| Formula | Space group | Case | Theory | Remark | Result |
|---|---|---|---|---|---|
| SiClN(CH3)2* → N(CH3)2* + SiCl* on Si-terminated C54-TiSi2(111) | - | - | RPBE//rev-vdW-DF2 | - | forward barrier Ea,fwd, referenced to the adsorbed reactant 0.58 eV |
| bare Ru(0001) | - | reaction Ru(dmbd)(CO)3 → Ru(dmbd)(CO)2* + CO* (Ru(dmbd)(CO)3 = tricarbonyl(2,3-dimethylbutadiene)ruthenium) at a full inhibitor layer of bis(dimethylamino)dimethylsilane (bound by SiMe2(NMe2)2 → SiC6H17N2* + ½ H2; 1.9 per nm²), 1.57 nm² cell | rev-vdW-DF2//r2SCAN+rVV10 | not checked against measurements; the inhibitors move aside, over an unknown barrier | adsorbed-product state energy with respect to the isolated reactants -1.84 eV |
| unimolecular decomposition of the free GeOF cation to O + GeF⁺ | - | - | ωB97M-V//ωB97X-D3(BJ) | not checked against measurements | E_diss at 0 K 1.01 eV |
| P42/nmc tetragonal Hf0.5Zr0.5O2 containing 6.25% germanium on the metal sites | - | epitaxially strained to the (001) plane of the polar phase at -1% biaxial strain, in its own lowest-energy orientation, single Hf15Zr15Ge2O64 SQS | r2SCAN+rVV10 | - | density (ρ) 8.209 g/cm³; effective polar-mode frequency 202 cm^-1 |
| cubic boron nitride | - | oxygen interstitial, neutral point defects, number density 1·10²⁰ cm⁻³ | r2SCAN + T-matrix and Boltzmann transport | this method missed its lab check | average inverse relaxation time for phonon-defect scattering at 3 THz (force-constant change ΔK only) 0.20 ns⁻¹; average inverse relaxation time for phonon-defect scattering at 4 THz (force-constant change ΔK only) 0.76 ns⁻¹; average inverse relaxation time for phonon-defect scattering at 6 THz (force-constant change ΔK only) 8.3 ns⁻¹; average inverse relaxation time for phonon-defect scattering at 8 THz (force-constant change ΔK only) 150 ns⁻¹; average inverse relaxation time for phonon-defect scattering at 12 THz (force-constant change ΔK only) 41 ns⁻¹; average inverse relaxation time for phonon-defect scattering at 16 THz (force-constant change ΔK only) 67 ns⁻¹ |
| fourth intermediate in the aqueous cleavage of the Si-N bond of Si(NH2)2(OH)-NHSiH3 (a cluster model of silicon nitride) by HF with acetic acid | - | 3 further explicit waters, etchant at 1 mol/L, its parts already together, associative path; at this point: adduct | B3LYP-D4/C-PCM | - | interatomic distance r(Si-N) for the bond to the departing group 1.950 Å; length of the new Si-F bond 1.703 Å; new bond–leaving group bond angle 91 ° |
| wurtzite ZnO (10-10) slab model (space group P63mc, 6 cation layers, no substrate) | - | double-sided adsorption, 3 H2O per side per (2×1) cell of 34 Å² | one-shot HSE06 on r2SCAN+rVV10 orbitals and geometries | not checked against measurements | total energy minus the energies of bulk wurtzite (B4, P63mc) and isolated H2O at 0 K -76.6 meV per cation |
| diamond cubic elemental silicon | - | gold–fluorine complex (Au_Si–F_i), charge -1, spin 1/2, about Cs symmetry, nucleus: Si with 3 Si at 2.31 to 2.33 Å and 1 Au at 2.34 Å, 4.03 Å from the atom with the most spin, mean of 2 alike | DD-PBE0 on HSE06 geometries | sensitive to the k-mesh | Voronoi spin population of the atom 0.059 electrons |
| m-hafnium(IV) oxide | - | indium–vacancy complex (In_Hf–Vac_O), charge -2, spin 1/2, on the O site with 3 Hf at a mean 2.08 Å, about C1 symmetry, nucleus: In with 3 O at 2.17 to 2.36 Å, part of the defect, 3.06 Å from the atom with the most spin | r2SCAN on HSE06 geometries | the isotropic part lacks core polarization | indium-115 isotropic HFC constant -249 MHz; ¹¹⁵In anisotropic HF coupling A_aniso (A∥ = A_iso + 2A_aniso) 17.4 MHz |
| the reaction 4 TaSi2(s) + Ta((CH3)3CN)(N(CH3)2)3(g) → Si3N4(s) + 5 SiC(s) + 5 TaC(s) + 27/2 H2(g) | - | - | rev-vdW-DF2 | this method missed its lab check, putting depositions too far uphill | reaction energy from total electronic energies -6.76 eV; reaction free energy at 200 °C with each gas at 1 bar -16.00 eV; reaction free energy at 300 °C with each gas at 1 bar -17.31 eV; reaction free energy at 400 °C with each gas at 1 bar -18.64 eV |
| H-terminated Ge(100)-(2×1) (one H per dimer atom) | - | etch step (*Ge)2(*GeH)GeF + HCl(g) → (*Ge)(*GeH)GeClF + *GeH (HCl breaking the Ge-Ge back bond), simulation cell of 1.28 nm² | transition-state theory on rev-vdW-DF2//r2SCAN+rVV10 | r2SCAN+rVV10 missed its lab check on barriers | log₁₀ of the barrier-crossing rate (s⁻¹ per free site) from the gas phase at 25 °C and 1 Torr -13.8; log₁₀ of the barrier-crossing rate (s⁻¹ per free site) from the gas phase at 250 °C and 1 Torr -6.6; log₁₀ of the barrier-crossing rate (s⁻¹ per free site) from the gas phase at 600 °C and 1 Torr -2.6; log10(k/s⁻¹) for barrier crossing from the adsorbed state at 25 °C -10.2; log10(k/s⁻¹) for barrier crossing from the adsorbed state at 250 °C -0.5; log10(k/s⁻¹) for barrier crossing from the adsorbed state at 600 °C 4.8 |
| zincblende Ga0.75Sc0.25N with 12.5% Y cation substitution | - | cell and ions relaxed to zero stress, single Ga30Sc12Y6N48 SQS cell | r2SCAN+rVV10 | not checked against measurements | cell length a 4.676 Å |
| interstitial H inside the layer in free-standing monolayer 1T-PtSe2 | - | - | HSE06 | a hybrid suits the metal reservoir poorly; not checked against measurements | formation energy for charge state q = 0, with H2 gas as the source 0.97 eV |
| Al substituting for Si at the Σ9 (221)[1-10] symmetric tilt grain boundary in fluorite CoSi2 | - | 1 solute atom per 1.27 nm² | RPBE | not checked against measurements | change in Griffith work of interfacial separation per solute atom (Rice-Wang, negative if embrittling), solute at the energetically preferred site on either fracture surface 0.34 eV |
| bixbyite In2O3 | Ia-3 | Ga on In's site next to a vacancy of In, charge 0, spin 1/2, on the In site with 6 O at a mean 2.19 Å and the In site with 6 O at a mean 2.19 Å, about C1 symmetry, nucleus: In with 6 O at 2.10 to 2.47 Å, 3.33 Å from the atom with the most spin | DD-PBE0 on HSE06 geometries | - | CQ(¹¹⁵In) 284 MHz; Voronoi spin population of the atom -0.001 electrons |
| amorphous In-Ga-Zn-O (In:Ga:Zn = 4:2:3) | - | O atom (bonded to 1 In, 1 Ga and 2 Zn at 1.97 to 2.15 Å), defect-free, melt-quenched sample 2 | HSE06 on r2SCAN geometries | such values missed their lab check; a learned potential made the glass | ¹⁷O QCC (C_Q) 4.05 MHz |
| dimolybdenum nitride | I41/amd, #141 | freestanding [100]-oriented nanowire, 0.57 nm in diameter,, 9 atoms/cell, cell formula Mo6N3, 300 K, I ∥ wire axis | RPBE on rescaled r2SCAN geometries | not checked against measurements; partly reconstructed from the ideal cut | ballistic conductance G with a rigid -0.2 eV shift of the Fermi level 1.73 G₀; ballistic conductance G with a rigid -0.1 eV shift of the Fermi level 0.643 G₀; ballistic conductance G with a rigid +0.1 eV shift of the Fermi level 0.742 G₀; ballistic conductance G with a rigid +0.2 eV shift of the Fermi level 1.73 G₀ |
| methyl-terminated OSG (SiCOH) with Me/Si ≈ 0.33 (Si30C10O55H30 cell) | - | reaction Si-O + H2O → Si-OH + H-O of one molecule with one Si-O bond, at the top of the barrier, where Si bonded to 3 O and 1 C is attacked and O bonded to 2 Si (bond angle 124°) leaves, for one 1.64 Å bond chosen for a low TS | r2SCAN+rVV10 | the glass is a bond-switching model | imaginary frequency (rest of the glass fixed) 792 cm^-1; distance of the departing oxygen atom from the attacked silicon atom 1.95 Å; internuclear distance r between the attacked silicon and the oxygen of the attacking molecule 1.79 Å; O–H distance (O from the molecule, H the transferred atom) 1.16 Å; leaving O–transferred H separation 1.26 Å |
| β-Si3N4(0001) surface with 6.0 NH2 and 6.0 NH groups per nm² | - | C atom (in C4H10Ga; bonded to 3 H and C; one of 2 alike) of the adsorbed product of the step N-H* + GaEt3 → N-GaEt2* + C2H6, adsorbed at a surface density of 0.67 × 10¹⁴ per cm² | r2SCAN+rVV10 | the product may have lower forms | distance from C to its nearest bonded H neighbour 1.09 Å; largest bond length d(C–H) 1.10 Å; length of the C–C bond 1.53 Å; vertical distance above the highest heavy atom of the adsorbate-free surface 2.1 Å |
| HF2⁻-mediated Y–O bond scission in the Y2O3 model cluster YF2(H2O)-OY(OH)2(H2O) in water | - | +3 explicit H₂O, c(etchant) = 1 mol/L, metal first coordinates the entering group, alternative to the most favorable path found | LC-ωPBE-D3(BJ)/SMD//B3LYP-D4 | this method missed its lab check; the metal has fewer neighbors than in many solids, so may react far more easily than its film; the metal may hold too few waters; ωB97M-V's barriers on metals are below measured ones; forms with a further bridge, which can be much lower, were left out | largest free energy barrier at 25 °C measured from the reactants or any preceding minimum 42.4 kJ/mol |
| the gas-phase dissociative electron attachment e⁻ + GeMe(NH2)2 → GeMe(NH2) + NH2⁻ | - | - | CCSD(T)//ωB97X-D3(BJ) | not checked against measurements | 0 K thermochemical limit for the reaction 1.15 eV |
| 2H-WS2 (P63/mmc) with Ta on 4.17% of the W sites (7.7×10²⁰ cm⁻³) | - | bulk layered crystal, periodic array of neutral dopants, at the undoped r2SCAN+rVV10 lattice, no spin-orbit coupling | r2SCAN on r2SCAN+rVV10 geometries | not checked against measurements | energy of the conduction valley at 0.25 of the way from K to H relative to the band edge (undoped host) 0.168 eV; change on doping in the energy of the conduction valley at 0.25 of the way from K to H relative to the band edge 0.026 eV |
| free-standing (0001)-cut membrane of corundum-structured Al2O3 (R-3c) comprising 8 cationic layers | - | indexed with a = 4.8 Å, b = 4.8 Å, c = 13.0 Å, clean slab biaxially strained by -2% | r2SCAN+rVV10 | this method missed its lab check | interlayer relaxation between cation layers 1 and 2 relative to the bulk (numbered from the surface, averaged over both faces) -19.4 %; interlayer relaxation between cation layers 2 and 3 relative to the bulk (numbered from the surface, averaged over both faces) 3.0 %; interlayer relaxation between cation layers 3 and 4 relative to the bulk (numbered from the surface, averaged over both faces) 0.3 %; interlayer relaxation between cation layers 4 and 5 relative to the bulk (numbered from the surface, averaged over both faces) -0.3 % |
| a-In-Zn-O (cation ratio In:Zn = 1:5) | - | O atom (bonded to 4 Zn at 1.91 to 1.95 Å), defect-free, melt-quenched sample 1 | HSE06 on r2SCAN geometries | such values missed their lab check; a learned potential made the glass | ¹⁷O QCC (C_Q) 0.78 MHz |